DFT results

crystal, symmetry, case, theory, remark, substitution energy [eV]
C11b PdTi₂, -, "Au substitutional on Ti (Au_Ti), substituted fraction x = 1/18", MACE-MPA-0 (machine-learned potential), -, 0.2
FeIn2Se4, I-4, "Cu substituting for Fe, 1 in 5", r²SCAN+rVV10, doubtful: it includes the strain energy of another functional's geometry, 0.1
Sn2ZrF8, C2/m, "Bi substituting for Sn, 1 in 6", r²SCAN+rVV10, doubtful: it includes the strain energy of another functional's geometry, 1.6
iron cobalt nickel boride Fe₃Co₄NiB₄, Amm2, "Cu substitutional on Co (Cu_Co) (next to 4 B, 2 Co and 9 Fe), substituted fraction x = 1/12", DFT (r2SCAN), -, 0.9